DFT results

α-cristobalite SiO2(101) (4.9 single silanols per nm²) with adsorbed Cl2, adsorbed without dissociation, 0.61/nm²
functional: r2SCAN+rVV10
shortest H···Cl hydrogen-bond distance (surface O-H donor): 2.37 Å
largest Δd(Cl-Cl) on adsorption: 0.029 Å

BuOH adsorbed on β-Si3N4(0001) with 6.0 F and 6.0 NH per nm², adsorbed without dissociation, 0.67/nm²
functional: r2SCAN+rVV10
shortest donor-H-to-acceptor distance in O-H···F hydrogen bonds from the adsorbate: 1.88 Å

N2H4 on O-terminated TiN(111), with 1 ML O in the next-layer N sites and 1/3 of the O atoms capped by H, adsorbed without dissociation, 1.08/nm²
functional: r2SCAN+rVV10
remark: an idealized termination; at best metastable, as a reacted form is lower in r2SCAN+rVV10
shortest H···N hydrogen-bond distance (surface O-H donor): 1.46 Å
largest change in N-H bond length on adsorption: 0.010 Å
largest Δd(N-N) on adsorption: 0.003 Å

H2O2 adsorbed on AlN(0001), with NH2 on three in four of the top Al atoms and NH3 on the rest, coverage 1.00 per nm², intact
functional: r2SCAN+rVV10
remark: the slab has an unscreened polarization field
shortest donor-H-to-acceptor distance in O-H···N hydrogen bonds from the adsorbate: 1.78 Å
largest change in O-H bond length on adsorption: 0.036 Å
largest Δd(O-O) on adsorption: 0.004 Å

CF3COOH adsorbed on OH-terminated amorphous Al2O3 (7.2 OH nm⁻²), adsorbed without dissociation, 0.90/nm²
functional: r2SCAN+rVV10
remark: one small patch, and a learned potential made the glass; the surface is metastable, as it has a lower form; at best metastable, as a reacted form is lower in r2SCAN+rVV10
shortest H···acceptor distance in an O-H···O hydrogen bond from the adsorbate: 1.30 Å
largest change in O-H bond length on adsorption: 0.155 Å
largest change in C-O bond length on adsorption: -0.061 Å
largest change in C-F bond length on adsorption: 0.015 Å

Ti(NMe2)4 adsorbed on Si(100)-(2×1), with one OH and one H on each dimer, and every OH on the same side of the row, coverage 0.85 per nm², intact
functional: r2SCAN+rVV10
shortest H···N hydrogen-bond distance (surface O-H donor): 1.76 Å
largest change in Ti-N bond length on adsorption: 0.043 Å
largest change in C-N bond length on adsorption: 0.015 Å